## layer of SiO2 on top of Si3N4, Si atom (bonded to 2 O at 1.61 to 1.64 Å, 1 N at 1.70 Å and 1 Si at 2.42 Å; 1.3 Å from the defect's centre; 0.1 Å into the amorphous Si3N4 from the interface) at an O vacancy (charge -1; spin moment 1 μB; 0.3 Å into the amorphous Si3N4 from the interface) in a stack
PBEsol ΔSCF on HSE06 geometries results
remark: atoms' shifts narrowly missed their lab check; one small model of the interface; the carrier is trapped on other atoms nearby; the frozen core made Si's shifts 12% too large in test molecules
initial-state component of the Si 2p binding-energy shift, referenced to the average peak position inside the pristine a-Si3N4: -0.64 eV
final-state shift ΔEFS(Si 2p) vs. the mean line inside a-Si3N4 without the defect: 0.09 eV